DFT results

As2 Cu1 K2 Rb3 (space group R-3m) / r2SCAN / K_0: 19 GPa
Ge2 Si1 Sn3 (space group I-4m2) / PET-OMat-S (machine-learned potential) / K_0: 47 GPa